formula	symmetry	system	method	remark	result
Cs2RuO2Cl4	I4/mmm	-	r2SCAN+rVV10	doubtful	effective mass of electrons 8.45 m_0
Ta9Co2S6	P-62m	Ni substituting for Co, 1 in 4	DFT-r2SCAN	-	DOS within ~0.4 eV of EF 0.484 states/eV per atom
orthorhombic K3YB2O6	Pnnm	S_O defect (site 2 of 2), 1 in 24	DFT-r2SCAN	-	lattice parameter along the a axis 6.883 Å; b-axis lattice constant 9.395 Å; c lattice constant 5.585 Å; mean dopant–nearest-neighbour distance 1.849 Å; change in average atomic volume 2.426 %
trigonal NaBa3Nb2O9	P-3m1	N_O defect (next to 2 Nb), 1 in 18	DFT-PBEsol	-	DOS within ~0.4 eV of EF 0.446 states/eV per atom
AuBiO2	C2/m	neutral Au vacancy (site 2 of 2), 32-atom cell	DFT-r2SCAN	-	mean radial displacement of the defect's first coordination shell (positive outward) 0.005 Å; maximum host-atom displacement 0.133 Å
tetragonal Sc4O5	I4/m	-	DFT-PBEsol	-	DOS within ~0.2 eV of EF 0.303 states/eV per atom; modulus of rigidity (Hill average) 104.1 GPa; Young's modulus (Voigt–Reuss–Hill average) 259.6 GPa; C11 324.3 GPa; C12 82.74 GPa; C13 88.63 GPa
monoclinic BaRh2Si2	P21/c	Co_Rh defect (site 2 of 2), 12.5% Co	r2SCAN+SOC	-	DOS within ~0.4 eV of EF 0.322 states/eV per atom
cubic Ta7Nb5Cr4	P-43m	-	AM05	-	DOS within ~0.4 eV of EF 1.249 states/eV per atom
trigonal Cs2NaVI6	P-3m1	Cs_i (q = 0) defect, 30-atom cell, from the pure elements	DFT-r2SCAN	doubtful: the cells may be in different spin or electronic states, so their differences needn't come from the stated change	ΔEf -2.27 eV
trigonal SnTe	P-3m1	-	optPBE-vdW	-	DOS within ~0.4 eV of EF 0.208 states/eV per atom
tetragonal HfPt8	I4/mmm	V_Pt (q = 0) defect (next to 1 Hf and 11 Pt), 27-atom cell, Pt-rich	MACE-MPA-0 (machine-learned potential)	-	ΔEf 1.48 eV
CdZnGeO4	Cm	N substituting for O (site 4 of 8), 4.17% N	DFT-r2SCAN	-	total spin moment per cell 1 μB; largest local spin magnetic moment μ_spin 0.571 μB
tetragonal SrLa3Zn2	P4/mmm	(1 0 1) surface, 14.5 Å film	DFT-PBEsol	-	DOS within ~0.2 eV of EF 1.345 states/eV per atom
tetragonal Ag2Cu	P4/nmm	Pd_Ag defect (13-fold site), 1 in 16	DFT-HSE06	-	DOS within ~0.4 eV of EF 0.239 states/eV per atom
orthorhombic MgSiPAs	I212121	Te_As defect, 1 in 10	r2SCAN+D3(BJ)+SOC	-	energy of substitution 1.34 eV
tetragonal TiAg2Al9	P4/mmm	Ga_Al defect (site 4 of 4), 2.78% Ga	DFT-PBEsol	-	DOS within ~0.4 eV of EF 0.415 states/eV per atom
orthorhombic AgCoCl3	Cmc21	two-dimensional crystal, 2 layers	EV93	not the ground state	total magnetic moment per atom 0.60 μB per atom
monoclinic Pd2SeS3	P21	(1 0 0) surface, 5.8 Å film	DFT-r2SCAN	-	VBM depth below vacuum 5.52 eV
D022 NbPd3	I4/mmm	Sc substituting for Pd (site 1 of 2), 1 in 27	DFT-r2SCAN	-	energy of substitution 0.30 eV
monoclinic ZrGeO4	C2/c	Ir_Ge defect, 1 in 4	DFT-r2SCAN	-	calculated E_gap (HOMO-LUMO) 0.542 eV
tetragonal ScBiSe	P4/nmm	H_i (q = 0) defect, 24-atom cell, from the pure elements	MS-PBEl	doubtful: it includes the strain energy of another functional's geometry	ΔEf 0.38 eV
rhombohedral CdAl4As4Se	R3m	(11-20) surface, 8.1 Å film	DFT-PBEsol	-	surface energy 0.67 J/m2
MoCr4	I4/m	neutral Mo vacancy, 25-atom cell, Mo-rich	DFT-PBEsol	-	ΔEf 2.98 eV
tetragonal UBi2	P4/nmm	Mg_Bi defect (5-fold site), 25% Mg	DFT-PBEsol	not the ground state	lattice parameter along the a axis 4.495 Å; c lattice constant 8.486 Å; doped-site bond distance d_avg, averaged over the 5 nearest neighbours 3.217 Å; change in average atomic volume 0.244 %